Computed values

bismuth indate (space group No. 161), temperature: 300, mass of: In, mass: 88.9
functional: Boltzmann equation in r2SCAN, with In's mass set to 88.9
coherence fraction κC/(κP + κC) at 300 K from r2SCAN BTE calculations with one element's mass modified: 12.00 %
4-phonon to total scattering rate ratio τ_4ph⁻¹/τ_tot⁻¹ for heat-carrying modes with one element's mass rescaled (phonon BTE, r2SCAN, 300 K): 11.5 %
Λ50 at 300 K (phonon BTE, r2SCAN, mass of one element changed): 40.2 nm
r2SCAN phonon thermal conductivity in the a direction at 300 K from Boltzmann transport theory with one element's mass artificially altered: 3.88 W m-1 K-1
b-direction κph at 300 K from the Peierls–Boltzmann equation at the r²SCAN level, with one element assigned a different atomic mass: 3.88 W m-1 K-1
c-axis lattice thermal conductivity at 300 K from the Boltzmann transport equation in r2SCAN with the atomic mass of one element altered: 4.12 W m-1 K-1